{"compound": "Zn3STe2", "space_group": "C222", "system": "Al substituting for Zn (next to 4 Te), 1 in 12", "method": "HSE06", "remark": "doubtful", "net spin moment of the cell [μB]": 0.039, "largest spin moment on one atom [μB]": 0.002}
{"compound": "wolframite-type indium niobate", "system": "substitutional cadmium on the indium site (Cd_In), sublattice concentration 1/4", "method": "mTASK", "net spin moment of the cell [μB]": 1, "largest spin moment on one atom [μB]": 0.165}
{"compound": "LiNbF6 (lithium hexafluoroniobate)", "space_group": "R-3, rhombohedral", "system": "substitutional oxygen on the fluorine site (O_F), x_O = 16.7%", "method": "PBEsol", "net spin moment of the cell [μB]": 1, "largest spin moment on one atom [μB]": 0.718}
{"compound": "Zr2TiMnS6", "space_group": "R3, rhombohedral", "system": "neutral manganese-on-zirconium antisite (Mn_Zr) (site 1 of 2), periodic cell with 30 atoms", "method": "HSE06", "remark": "doubtful", "net spin moment of the cell [μB]": 16, "largest spin moment on one atom [μB]": 4.364}